First-principles data

compound, space group, system, lab value, theory, computed min. direct gap [eV]
ordered SnS1.5Se0.5, #12, -, -, rev-vdW-DF2, 0.628
NaAgH2S2, #6, -, -, DFT-LDA, 1.406
ordered InTe0.5Se0.5, #187, -, -, GW (G0W0 from r2SCAN), 0.905
CSe2, P42/mnm, -, -, M06-SX, 3.325
ordered Mg0.5Zn0.5S, #115, -0.75% (001) biaxial strain, -, GW (G0W0 from HSE06), 4.644
AgGaClBr3, #1, -, -, GGA-PBEsol, 2.771
CH3F, #14, -, -, HSE06+D3(BJ), 8.995
Cl, #64, 3 GPa, -, RS-DDH, 4.929
Cu2CrSe4, #121, -, -, r2SCANh, 0.997
C7H8S, #4, +2.4% (010) biaxial strain, -, DFT-LDA, 3.257
CuSiPS, #160, same cell size and shape as CuSiAsS, -, HSE, 1.327
Li3PSSe3, #8, -, -, PBEsol+D3(BJ), 2.013
Cd3CaO4, #65, +0.5% (001) biaxial strain, -, B1WC, 1.352
GeSe2, #43, +1.2% (100) biaxial strain, unstrained GeSe2 (P21/c): band gap 2.5 eV (crystalline), r²SCAN, 1.968
CaPb2Hf3O9, Cmmm, -, -, GGA-PBEsol, 3.071
LuNbSe4, #15, -, -, HSE, 0.677